First-principles data

When trigonal Se (P3221) is calculated with PBE+D3 (remark: doubtful: it relaxed to a cell whose proportions differ from the given one's by over 8%), the frequency of the lowest Γ-point optical mode (negative values denote imaginary frequencies) is 117.5 cm⁻¹.

We ran PET-OMat-S (machine-learned potential) on half-Heusler ZrCoBi and found that its frequency of the lowest Γ-point optical mode (negative values denote imaginary frequencies) is 169.9 cm⁻¹.

When Ga<sub>6</sub>AlP<sub>3</sub>As<sub>4</sub> (R3m) is calculated with PET-OMat-S (machine-learned potential), the frequency of the lowest Γ-point optical mode (negative values denote imaginary frequencies) is 36.28 cm⁻¹.

We ran SevenNet-l3i5 (machine-learned potential) on WSbO5 (Pnma) and found that its frequency of the lowest Γ-point optical mode (negative values denote imaginary frequencies) is -110.5 cm⁻¹.

When La<sub>5</sub>Pb<sub>3</sub>C (P6<sub>3</sub>/mcm) is calculated with r2SCAN, the frequency of the lowest Γ-point optical mode (negative values denote imaginary frequencies) is -28.59 cm⁻¹.

We ran PBEsol on aluminum antimonate (P3<sub>2</sub>21) and found that its frequency of the lowest Γ-point optical mode (negative values denote imaginary frequencies) is 21.73 cm⁻¹, its mean high-frequency relative permittivity is 3.070, its zero-frequency electronic refractive index (directional average) is 1.752 and its Δn (n<sub>e</sub> − n<sub>o</sub>) is 0.022.

We ran r2SCAN on alpha-rhodium sesquioxide (+1.6% biaxial strain in the (0001) plane, other dimensions held) and found that its frequency of the lowest Γ-point optical mode (negative values denote imaginary frequencies) is 193.9 cm⁻¹.

When hexagonal close-packed zinc (+1% uniaxial strain along [0001]) is calculated with PBE, the frequency of the lowest Γ-point optical mode (negative values denote imaginary frequencies) is 65.48 cm⁻¹.

When TaHfC<sub>2</sub> (P4/mmm) (on the lattice of TaNbC2) is calculated with PBEsol, the frequency of the lowest Γ-point optical mode (negative values denote imaginary frequencies) is 172.8 cm⁻¹.

We ran PBE+D3(BJ) on 1T-HfS2 (P-3m1) (+0.8% biaxial strain in the (0001) plane) and found that its frequency of the lowest Γ-point optical mode (negative values denote imaginary frequencies) is 150.5 cm⁻¹, its mean high-frequency relative permittivity is 8.802 and its zero-frequency electronic refractive index (directional average) is 2.967. Experiment gives unstrained HfS2 (CdI2 type, P-3m1) an electronic permittivity of 6.2 (in the basal plane, 298 K, infrared reflectance). Experiment gives unstrained HfS2 (P-3m1) a refractive index of 2.49.

When NbTiGe<sub>2</sub> (Cmmm) is calculated with PBE, the frequency of the lowest Γ-point optical mode (negative values denote imaginary frequencies) is 25.52 cm⁻¹.

When Ta<sub>3</sub>Mo<sub>3</sub>N<sub>4</sub> (P4mm) is calculated with SevenNet-0 (machine-learned potential), the frequency of the lowest Γ-point optical mode (negative values denote imaginary frequencies) is 32.67 cm⁻¹.

When rutile titania (-0.5% biaxial strain in the (001) plane) is calculated with r2SCAN+D3(BJ), the frequency of the lowest Γ-point optical mode (negative values denote imaginary frequencies) is 90.16 cm⁻¹, the mean high-frequency relative permittivity is 7.010, the zero-frequency electronic refractive index (directional average) is 2.648 and the Δn (n<sub>e</sub> − n<sub>o</sub>) is 0.207. Experiment gives unstrained TiO2 (rutile, P42/mnm) an electronic permittivity of 7.37 (weighted mean over directions), a refractive index of 2.9 (larger of the two principal indices) and a size of the birefringence of 0.287 (visible).

We ran PBE+D3(BJ) on InGa3Te2Se2 (P3m1) (-2.4% biaxial strain in the (0001) plane) and found that its frequency of the lowest Γ-point optical mode (negative values denote imaginary frequencies) is 18.24 cm⁻¹.

When MoSeTe (P-6m2) is calculated with optB88-vdW, the frequency of the lowest Γ-point optical mode (negative values denote imaginary frequencies) is 19.94 cm⁻¹.

When Ta2CuAl (Pmmm) is calculated with PET-OMat-S (machine-learned potential), the frequency of the lowest Γ-point optical mode (negative values denote imaginary frequencies) is 66.77 cm⁻¹.

We ran PBE on YSc2N3 (Cmcm) (-2.25% uniaxial strain along [010]) and found that its frequency of the lowest Γ-point optical mode (negative values denote imaginary frequencies) is -75.32 cm⁻¹.

When In<sub>4</sub>Sb<sub>3</sub>P (P-43m) is calculated with LDA, the frequency of the lowest Γ-point optical mode (negative values denote imaginary frequencies) is 41.17 cm⁻¹.

When InAlBN<sub>3</sub> (P3m1) is calculated with r2SCAN+rVV10, the frequency of the lowest Γ-point optical mode (negative values denote imaginary frequencies) is 100.4 cm⁻¹.

We ran SevenNet-l3i5 (machine-learned potential) on BaAl2ZrO6 (R32) and found that its frequency of the lowest Γ-point optical mode (negative values denote imaginary frequencies) is -229.2 cm⁻¹.

When ZrV<sub>4</sub>N<sub>5</sub> (R-3m) is calculated with MACE-MPA-0 (machine-learned potential), the frequency of the lowest Γ-point optical mode (negative values denote imaginary frequencies) is 83.51 cm⁻¹.

When C15 ZrZn<sub>2</sub> (Fd-3m) (at 5 GPa) is calculated with PBEsol, the frequency of the lowest Γ-point optical mode (negative values denote imaginary frequencies) is 108.0 cm⁻¹.

We ran PBEsol on CaSeO4 (Cmcm) (on the lattice of CaSO4) and found that its frequency of the lowest Γ-point optical mode (negative values denote imaginary frequencies) is 32.71 cm⁻¹.

We ran GFN1-xTB (tight binding) on SiGe (P-6m2) (-1.5% biaxial strain in the (10-10) plane) and found that its frequency of the lowest Γ-point optical mode (negative values denote imaginary frequencies) is 58.02 cm⁻¹.

When Mg<sub>3</sub>SnO<sub>4</sub> (Cmmm) (on the lattice of Mg3ZnO4) is calculated with PBE, the frequency of the lowest Γ-point optical mode (negative values denote imaginary frequencies) is 101.4 cm⁻¹.

When MoAg (Cmmm) (+1.2% uniaxial strain along [100]) is calculated with MACE-MPA-0 (machine-learned potential), the frequency of the lowest Γ-point optical mode (negative values denote imaginary frequencies) is 85.26 cm⁻¹.

When trigonal barium disilicide (P-3m1) (-3% biaxial strain in the (0001) plane) is calculated with PET-MAD-S 1.6 (machine-learned potential), the frequency of the lowest Γ-point optical mode (negative values denote imaginary frequencies) is 133.3 cm⁻¹.

When CaBi<sub>2</sub>O<sub>4</sub> (Fd-3m) is calculated with PBE, the frequency of the lowest Γ-point optical mode (negative values denote imaginary frequencies) is -121.6 cm⁻¹, the mean high-frequency relative permittivity is 5.453, the zero-frequency electronic refractive index (directional average) is 2.335 and the Δn (n<sub>e</sub> − n<sub>o</sub>) is 0.000.

When KNbO<sub>2</sub>S (P4mm) is calculated with MACE-MPA-0 (machine-learned potential), the frequency of the lowest Γ-point optical mode (negative values denote imaginary frequencies) is 84.18 cm⁻¹.

When BaCaTi2O6 (Pmm2) is calculated with PBEsol, the frequency of the lowest Γ-point optical mode (negative values denote imaginary frequencies) is -61.78 cm⁻¹, the mean high-frequency relative permittivity is 5.985 and the zero-frequency electronic refractive index (directional average) is 2.446.

When LuSi<sub>2</sub>NbO<sub>8</sub> (I-4m2) is calculated with PBE, the frequency of the lowest Γ-point optical mode (negative values denote imaginary frequencies) is 115.6 cm⁻¹.

We ran PET-OMAD-S (machine-learned potential) on a 2D sheet of Ga<sub>2</sub>SeS and found that its frequency of the lowest Γ-point optical mode (negative values denote imaginary frequencies) is 55.64 cm⁻¹.